Calculations on ZnMnS2 (space group P3m1) with HSE06+D3 yield a volume per atom of 20.2 Å3/atom.
Experimentally, Bi2O3 (β (tetragonal)) has a Young's modulus of 90 GPa (490 nm film on fused quartz, (021) oriented, nanoindentation). With r2SCAN+rVV10, we obtain for Bi2O3 (space group Fd-3m) a G of 22 GPa and a Young's modulus E of 55 GPa.
With r2SCAN, we obtain for FeAl3 (space group P63/mmc) a max. atomic moment of 0.95 μB, a spontaneous magnetization of 0.00 T, an absolute spin polarisation at the Fermi level of 0.0 % and an energetic preference for ferromagnetism over the lowest-lying alternative ordering of -16 meV per magnetic atom.
Calculations on CeAgAl3 (space group I4mm) with r2SCAN yield a volume per atom of 20.6 Å3/atom.
Calculations on YNiC2 (space group Amm2) with r2SCAN yield a mass per unit volume of 5.88 g cm⁻³, an energy relative to competing phases of -69 meV/atom, an atomisation energy per atom of 6.44 eV atom⁻¹ and a N(EF) of 0.27 per eV per atom.
With r2SCAN+U, we obtain for Cs2NaPbF6 (space group Fm-3m) a max. atomic moment of 0.17 μB, a spontaneous magnetization of 0.00 T and an energetic preference for ferromagnetism over the lowest-lying alternative ordering of -2 meV per magnetic atom.
With HSE06, we obtain for La4Ge3 (space group I-43d) a theoretical E_gap of 0.00 eV.
With r2SCAN+U, we obtain for Fe2ThO4 (space group I41/amd) a max. atomic moment of 3.38 μB, a spontaneous magnetization of 0.00 T and an energetic preference for ferromagnetism over the lowest-lying alternative ordering of -34 meV per magnetic atom.
Calculations on Na5Sm2NbO8 (space group C2/m) with HSE06 (remark: 4f levels left out) yield a theoretical minimum direct band gap of 5.37 eV.
With r2SCAN+D4, we obtain for Hg2OI (space group C2/m) a mass per unit volume of 8.60 g cm⁻³ and an energy relative to competing phases of 28 meV/atom.
With r2SCAN+U, we obtain for Rb3Fe2O6 (space group P1) a total magnetic moment per atom of 0.09 μB per atom.
With PBE, we obtain for Ba2Sc4Ac2O11 (space group Pmmm) a theoretical E_gap of 2.78 eV.
With r2SCAN, we obtain for TaOsP (space group Pnma) an E_form of -0.62 eV atom⁻¹.
Calculations on PdNpTe (space group P63/mmc) with PBE yield a mass per unit volume of 11.08 g cm⁻³, an atomisation energy per atom of 4.23 eV atom⁻¹ and a N(EF) of 0.661 per eV per atom.
With r2SCAN, we obtain for Tl5Fe3O7 (space group P1) an E(lowest collinear) − E(noncollinear) of 5.7 meV per magnetic atom, an energy gain of noncollinear order at fixed geometry of 3.3 meV per magnetic atom, an energy gain of the lowest magnetic state found (collinear or noncollinear) over the trial's own order of 5.7 meV per magnetic atom and an EFM − E_min (minimum over collinear and non-collinear orders) of 207 meV per magnetic atom.
When K2TiO3 (Cmcm) is measured, the formation enthalpy is -1610 kJ/mol, or -2.781 eV/atom. With r2SCAN+U, we obtain for K2TiO3 (space group Cmc21) (no spin) an E_form of -2.62 eV atom⁻¹.
With r2SCAN+rVV10, we obtain for PbMgBr4 (space group C2/m) a volume per atom of 31.0 Å3/atom.
With r2SCAN+rVV10, we obtain for TiMn2Pt3Sn3 (space group Imm2) an E_form of -0.65 eV atom⁻¹.
Calculations on ReNi2Ir3 (space group P-62m) with r2SCAN yield a volume per atom of 13.1 Å3/atom.
With PBE, we obtain for LiBC (space group P-6m2) a bulk elastic modulus of 152 GPa.
Calculations on CaPbF6 (space group R-3) with PBE yield a mass per unit volume of 3.81 g cm⁻³, an energy relative to competing phases of -73 meV/atom and an atomisation energy per atom of 4.16 eV atom⁻¹.
Calculations on Li7N2Cl (space group R3m) with r2SCAN yield an E_form of -0.73 eV atom⁻¹.
With r2SCAN, we obtain for La2O2Te (space group I4/mmm) a G of 36 GPa and a Young's modulus E of 92 GPa.
Calculations on Cs2ZnSn4 (space group Pmmn) with PBE yield a volume per atom of 40.2 Å3/atom.